## P63mc 4H-SiC with 6.25% Se occupancy of the Si sublattice (3.0×10²¹ cm⁻³), periodic array of neutral dopants, site beside 4 C (quasi-cubic), at the undoped r2SCAN lattice, site symmetry m
r2SCAN meta-GGA results
remark: not checked against measurements; another form is close in energy, and other methods may prefer it
average distance from Se to its nearest neighbors: 2.083 Å
shortest Se nearest-neighbor distance: 1.940 Å
d_max(Se–NN): 2.445 Å
Se offset from the regular lattice position: 0.17 Å
avg. NN bond length of the replaced host atom (undoped): 1.885 Å
mean linear strain ε_lin if the fixed-cell constraint were released: 0.789 %

## crystalline SiGe (F-43m) containing 6.25 Se_Ge impurities per hundred Ge sites (1.5×10²¹ cm⁻³), ordered alloy host, periodically repeated neutral impurities of -43m point symmetry, r2SCAN lattice of the dopant-free host
r2SCAN meta-GGA results
remark: not checked against measurements
average distance from Se to its nearest neighbors: 2.557 Å
Se offset from the regular lattice position: 0.00 Å
avg. NN bond length of the replaced host atom (undoped): 2.402 Å

## 2H-MoS2 (P63/mmc) containing 2.3×10²¹ cm⁻³ substitutional Se_S defects (6.25% of S sites), bulk layered material, dopants in the neutral charge state, periodically repeated, pristine-host r2SCAN+rVV10 cell parameters, 3m point symmetry at the dopant site
r²SCAN+rVV10 results
remark: not checked against measurements
average distance from Se to its nearest neighbors: 2.520 Å
Se offset from the regular lattice position: 0.14 Å
avg. NN bond length of the replaced host atom (undoped): 2.405 Å